Computed values

| crystal | symmetry | case | method | remark | result |
|---|---|---|---|---|---|
| VSe5 | No. 63 | spins alternating (001) planes | rev-vdW-DF2 | doubtful | density of states within about 0.4 eV of the Fermi level 0.311 states/eV per atom |
| In5AlN3As3 | P3m1 | - | LDA | - | density of states within about 0.4 eV of the Fermi level 0.103 states/eV per atom |
| KLi2Pb2Cl8 | No. 2 | - | AM05 | - | density of states within about 0.4 eV of the Fermi level 0.237 states/eV per atom |
| GaAl5N5Sb | No. 156 | +2.25% biaxial strain in the (0001) plane, other dimensions held | rev-vdW-DF2 | - | density of states within about 0.4 eV of the Fermi level 0.106 states/eV per atom; mean in-plane stress, positive in tension 7.364 GPa |
| Zr4In2AlGa | No. 65 | -1% biaxial strain in the (001) plane | HSE06 | doubtful: the average over energy may be far from the value at the Fermi level itself, and can even change the other way | density of states within about 0.4 eV of the Fermi level 0.506 states/eV per atom |
| Ba3Mg6Pt3Ag2Au | No. 42 | -1.5% biaxial strain in the (010) plane | r²SCAN | doubtful: the average over energy may be far from the value at the Fermi level itself, and can even change the other way | density of states within about 0.4 eV of the Fermi level 0.421 states/eV per atom |
| Sc6AsP2Sb3 | No. 12 | -1.5% biaxial strain in the (010) plane | OFR2 | - | density of states within about 0.4 eV of the Fermi level 0.209 states/eV per atom |
| La2Rh2SiGeN2 | No. 74 | at 7.5 GPa | r²SCAN | - | density of states within about 0.4 eV of the Fermi level 0.338 states/eV per atom |